Computed values

Formula; Space group; System; Functional; Remark; Result
one F atom replacing one O atom in a-In2O3; -; at the position of a host O atom formerly bound to In (2.09 Å), In (2.10 Å) and In (2.17 Å); HISS; "a learned potential made the glass; not checked against measurements; one site in one model"; "V_O filling energy per ½F2 (charge 0 vacant, +1 occupied, εF at the CBM, negative if energy is released) -5.18 eV; V_O filling energy per ½F2 (charge +2 vacant, +1 occupied, εF at the CBM, negative if energy is released) -4.94 eV"
2H-AlN; -; C(N), charge 0, spin 1/2, about Cs symmetry, nucleus: N with 4 Al at 1.89 to 1.92 Å, 3.08 Å from the atom with the most spin; DD-PBE0 on HSE06 geometries; -; "¹⁴N Fermi contact hyperfine constant 7.48 MHz; ¹⁴N anisotropic hyperfine constant b (A∥ = a + 2b) 3.37 MHz; ¹⁴N nuclear quadrupole coupling constant 0.46 MHz; spin density integrated over the atom's Voronoi cell 0.062 electrons"
amorphous In-Ga-Zn oxide (In:Ga:Zn = 1:3:6); -; "O atom (bonded to 2 Ga and 2 Zn; 3.30 Å from the defect) at interstitial H (charge +1; as a hydroxyl; nearest metals Zn at 2.4 Å, Ga at 2.5 Å, Zn at 2.6 Å, Zn at 2.8 Å and Zn at 2.9 Å)"; DFT (r2SCAN); "not checked against measurements; a learned potential made the glass; without the cell's charged background, about 0.2 eV higher per unit of positive charge; with the core hole its sign may differ"; "O 1s XPS binding energy shift (initial-state approximation) referenced to the mean of all O sites in the defect-free film 0.88 eV; defect-induced initial-state shift in the O 1s binding energy of the same atom 0.43 eV"
amorphous InZnO_x (In/Zn = 1/3); -; "O atom (bonded to 4 Zn; 2.98 Å from the defect) at interstitial H (charge +1; as a hydroxyl; nearest metals Zn at 2.3 Å, In at 2.5 Å, Zn at 2.7 Å, Zn at 2.7 Å and Zn at 2.8 Å)"; DFT (r2SCAN); "such values missed their lab check; a learned potential made the glass; includes a lasting rearrangement of the glass"; "¹⁷O NMR quadrupolar coupling parameter C_Q -1.86 MHz; quadrupolar asymmetry parameter ηQ 0.68"
Pca2₁ ZrO2; -; (111) layer strained biaxially by -3%, no domain walls, long axis as 1 and polarization direction as 3, fluorite taken as the nonpolar reference; DFT (PBEsol); not checked against measurements; "C44 85 GPa; C55 96 GPa; C66 133 GPa"
low quartz (SiO2); -; Sc(Si), charge +1, spin 1, about C1 symmetry, nucleus: O with 1 Si at 1.67 Å and 1 Sc at 2.18 Å, 2.9 Å from the atom with the most spin; hybrid DFT (HSE06); a lower, rearranged state exists; net p-electron spin within the atom's projector augmented-wave sphere 0.677 electrons
C2H6-adsorbed hydroxylated m-HfO2 (-111) surface, 2.3 bridging and 2.3 terminal OH groups/nm²; -; molecular adsorption, coverage 0.76 nm⁻²; HSE06-D3//r²SCAN+rVV10; not checked against measurements; energy of adsorption, negative when adsorption is favorable -0.42 eV
initially clean β-Si3N4(10-10) with 6.0 N/nm² replaced by F (3 F per N); -; periodic surface cell, 1.32 nm² in area; rev-vdW-DF2//r²SCAN+rVV10; a rebuilt layer, which a real surface needn't reach; change in vacuum level on surface modification, aligned to the potential in the slab interior 0.79 eV
binding of C2H2O4 to [Ge(OH)4] in water to give [Ge(C2O4)(OH)2(H2O)2]; -; ligand, in any protonation state: oxalate; ωB97M-V/SMD//B3LYP-D4 with no outer waters; not checked against measurements, and ωB97M-V/SMD's mean absolute error on binding constants is 8.1 log units; "common logarithm of the reaction equilibrium constant at 25 °C -2.1; ΔG°_rxn(25 °C) 12.1 kJ/mol"
hydroxyl-covered (0001) face of alpha-Al2O3 bearing 15.3 bridged OH groups per square nanometre; -; F atom (bonded to Zr) of intact adsorbed ZrF4, surface concentration Γ = 0.73 nm⁻²; HSE06 ΔSCF on r²SCAN+rVV10 geometries; its lab check passed, but had no case like this; F 1s BE (vs. E_vac of the adsorbate-free surface, one-point calibration to experiment) 687.58 eV
gas-phase reaction MoOF4 + cyclo[NHSiH2NHSiH2] → MoO(NHSiH2NHSiH2F)F3; -; "second reactant: a molecular model of a silazane ring of two Si; surface modeled: silicon nitride"; PW6B95-D3(BJ)//ωB97X-D3(BJ); "not checked against measurements; a structure keeps a stray imaginary mode"; activation enthalpy at 298 K relative to the separated reactants on the singlet surface -42.0 kJ/mol
diamond cubic Si; Fd-3m; Ge on Si's site next to Zn on Si's site, charge -2, atom: Si with 1 Zn at 2.33 Å and 3 Si at 2.34 Å, 2.3 Å from the defect; r²SCAN ΔSCF; "such values missed their lab check; one k-point can split like atoms by about 0.3 eV; the frozen core may make Si's shifts 10 to 20% too large"; "Si 2p core-level shift relative to the perfect crystal -1.29 eV; initial-state component of the silicon 2p XPS chemical shift, referenced to the defect-free host -1.28 eV; core-hole screening component of the silicon 2p XPS chemical shift vs. the defect-free crystal -0.01 eV"
dissociation step *RhCl(CO) → *RhCl + *CO on O/Rh(111) with 7.9 O atoms per nm² already on the surface; -; slab area 1.01 × 10⁻¹⁴ cm² per cell; RPBE//rev-vdW-DF2; "this method puts whole depositions too far uphill; the layer rearranges into a higher form than its reference, and a lower one may exist; the search may have missed a lower arrangement of the layer"; reaction energy E_rxn, non-interacting separate adsorbates 0.09 eV
gas-phase formation of SiCl3NHNH2 and HCl from SiCl4 and N2H4 by protonolysis; -; -; ωB97X-D3(BJ); -; "r(Si–N) for the bond formed in the first product 1.68 Å; MBO of the newly formed Si–N bond in product 1 1.37; Hirshfeld atomic charge of silicon in product 1 0.37 e; interatomic distance R(H-Cl) of the newly created bond in the second product 1.28 Å; Mayer bond index for the H-Cl bond formed in the second product 0.99"
gaseous SiH3(OiPr); -; name: isopropoxysilane; ωB97M-V//ωB97X-D3(BJ); -; "O 2p character of the orbital vacated on vertical ionization 57 %; H 1s character of the orbital vacated on vertical ionization 21 %; C 2p character of the orbital vacated on vertical ionization 18 %; root-mean-square radius of the orbital emptied on vertical ionisation 1.8 Å"
formation of Si(OH)2(OSiH3)(OP(O)(OH)2) and H2O from H3PO4 and Si(OH)3(OSiH3) in water; -; 1 mol dm⁻³ in pure water, undissociated forms, no explicit solvent; DLPNO-CCSD(T)/CBS//B3LYP-D4 plus ωB97M-V/SMD solvation; checked against only a few measurements; ΔrG(25 °C) 7.2 kJ/mol
Si–N bond cleavage in Si(NH2)3-NHCH3 (a cluster model of SiCN) by F⁻ in aqueous solution; -; with 3 extra explicit water molecules and 1 M etchant, via an associative route; r²SCAN-D4/SMD//B3LYP-D4; "this method missed its lab check; the change with temperature is unreliable; ωB97M-V's Si-N barriers are far below those from measured etch rates"; per-bond log10 TST rate (rate in s⁻¹) for 1 M etchant at T = 80 °C 1.3
gas-phase reaction CH3C(O)OH + Si(CH3)(OSiH3)3 → CH4 + Si(OSiH3)3(OC(O)(CH3)); -; "second reactant: a molecular model of a methyl; surface modeled: a low-k organosilicate"; ωB97M-V//ωB97X-D3(BJ); not checked against measurements; activation enthalpy at 298 K relative to the separated reactants on the singlet surface 140.4 kJ/mol
P replacing Co at the Σ5 (310) symmetric tilt boundary about [001] in fluorite-structured CoSi2; -; solute concentration at the boundary of 1 atom/0.89 nm²; RPBE; "not checked against measurements; the host has moments that may be an artifact; the fracture surfaces are metastable"; Rice-Wang change in work of separation per solute atom, solute at its most stable site on either fracture surface (negative if embrittling) -2.16 eV
the fourth transition state in the aqueous cleavage of the Si-Si bond of SiH3-SiH3 (a cluster model of silicon) by water (helped by ethylenediamine); -; "3 further explicit waters, etchant at 1 mol/L, associative path; at this point: 2 H transfers"; ωB97M-V/SMD//B3LYP-D4; -; "IAO charge on the central Si atom 1.02 e; IAO partial charge of the leaving silicon atom 0.05 e"
bare W(110); -; ordered monolayer of the alcohol C8H18O (R-OH → RO* + ½ H2, R = octyl), 3.54 molecules per nm², 1 per cell; rev-vdW-DF2; -; "count of tail torsion angles in the gauche state 0 per cell; average number of bonds formed with the substrate 3 per molecule; avg. bond length, adsorbate O to substrate W 2.20 Å"
tetragonal P4mm BaTiO3(001) ferroelectric capacitor with Pt(001) electrodes under short-circuit boundary conditions; -; 13 cation planes thick, ending in TiO2, fcc Pt strained to fit the film, abrupt single-domain model; HSE06 band edges on the r²SCAN+rVV10 line-up; "this method missed its lab check; carriers spilled into the film in r2SCAN+rVV10, so barriers and fields reflect a pinned band edge, not the interface"; "electron Schottky barrier height with polarization pointing away from the interface 0.63 eV; electron barrier Φe at the interface with positive bound polarization charge 0.10 eV; p-type Schottky barrier with polarisation pointing away from the interface 2.68 eV; EF − EV at the interface that the polarisation points towards 3.21 eV"
amorphous In-Ga-Zn oxide (In:Ga:Zn = 2:1:1); -; "In atom (neighbours O at 2.12, 2.13, 2.21, 2.25, 2.25 and 2.35 Å; nearest metal Zn at 2.87 Å; 4.93 Å from the defect) at an O vacancy (charge +1; the missing O was bonded to 1 In, 1 Ga and 1 Zn; nearest metals Ga at 1.8 Å, In at 2.3 Å, Zn at 2.6 Å, Ga at 3.4 Å and Zn at 3.5 Å)"; DFT (r2SCAN); "a learned potential made the glass; it may ionize in a larger cell; this form is never the stable one in HSE06"; "s-like net spin within the atom's PAW radius 0.004 electrons; α minus β p-electron population in the atom's PAW sphere 0.002 electrons; l = 2 spin population in the atom's PAW augmentation sphere 0.001 electrons"
AlF2I adsorbed on the Al/Rh termination of RhAl(110); -; -; optB88-vdW//rev-vdW-DF2; "the same calculation in rev-vdW-DF2 missed its lab check on binding energies; a pose with a barely broken bond is lower; some starts fell apart, so it may be short-lived"; "ΔG of adsorption at 200 °C and a pressure of 10 Pa, harmonic adsorbate model -0.75 eV; ΔG of adsorption at 300 °C and a pressure of 10 Pa, harmonic adsorbate model -0.47 eV; ΔG of adsorption at 400 °C and a pressure of 10 Pa, harmonic adsorbate model -0.20 eV"
gaseous MoO(OSiF(OSiH3)2)Cl3; -; -; ωB97X-D3(BJ); -; dipole moment μ 2.48 D
Sc + Au system (two neutral atoms in free space); -; lowest electronic state found, relative to the separated-atom limit; scalar-relativistic PBE0; not checked against measurements; "pair potential V(r) at r = 1.3 Å 39.56 eV; pair potential V(r) at r = 1.4 Å 25.24 eV; pair potential V(r) at r = 1.5 Å 15.82 eV; pair potential V(r) at r = 1.6 Å 9.686 eV; pair potential V(r) at r = 1.8 Å 2.624 eV; pair potential V(r) at r = 2 Å -0.597 eV"
SiH3(NiPr2) adsorbed on a free monolayer of MoS2; -; coverage 0.72 per nm², intact; rev-vdW-DF2//r²SCAN+rVV10; not checked against measurements; energy of adsorption, negative when adsorption is favorable -0.52 eV
the gas-phase ion-pair formation e⁻ + NMe2Pr → nPr⁺ (rearranged) + NMe2⁻ + e⁻; -; parent molecule: N,N-dimethylpropylamine; B2GP-PLYP-D3(BJ)//ωB97X-D3(BJ); not checked against measurements; thermochemical threshold Eth(0 K) 9.93 eV
amorphous In-Ga-Zn oxide (In:Ga:Zn = 5:1:3); -; "In atom (bonded to 5 O; 3.81 Å from the defect) at interstitial H (charge -1; as H on metal; nearest metals In at 1.9 Å, In at 1.9 Å, In at 2.5 Å, In at 2.8 Å and Zn at 3.3 Å)"; DFT (r2SCAN); "not checked against measurements; a learned potential made the glass; usually not the lowest form at this charge; without the cell's charged background, about 0.2 eV higher per unit of positive charge; with the core hole its sign may differ"; "In 1s XPS binding energy shift (initial-state approximation) referenced to the mean of all In sites in the defect-free film 0.45 eV; defect-induced initial-state shift in the In 1s binding energy of the same atom -0.23 eV"
originally adsorbate-free diamond(100) with rows of non-buckled dimers in 2×1 order, with 19.8 F nm⁻² added by adsorption; -; reaction 1/2 F2(g) → F(surface), periodic surface cell, 1.01 nm² in area; r²SCAN+rVV10; "this method missed its lab check on metals; a rebuilt layer, which a real surface needn't reach; r2SCAN+rVV10's magnetism here may be an artefact; this coverage is unstable against its neighbours, or a lower structure was missed"; "mean energy change of the reaction on going from zero to this coverage -3.18 eV; average ΔE of reaction over the coverage range from 15.8 per nm² to the present coverage -0.64 eV"
low-density amorphous InGaZnO4 (5.24 g/cm³); -; "O atom (bonded to 2 In, 1 Ga and 1 Zn; 2.83 Å from the defect) at an O vacancy (charge 0; the missing O was bonded to 1 In, 2 Ga and 1 Zn; nearest metals Zn at 1.7 Å, Ga at 1.8 Å, Ga at 1.9 Å, In at 2.5 Å and Zn at 3.7 Å)"; DFT (r2SCAN); "not checked against measurements; a learned potential made the glass; with the core hole its sign may differ"; "O 1s XPS binding energy shift (initial-state approximation) referenced to the mean of all O sites in the defect-free film 0.16 eV; defect-induced initial-state shift in the O 1s binding energy of the same atom 0.19 eV"
gas-phase reaction Zn(C2H5)Br → ZnBr + C2H5; -; -; RPBE//PBE0-D3(BJ); not checked against measurements; molar enthalpy of reaction at 298 K 245.3 kJ/mol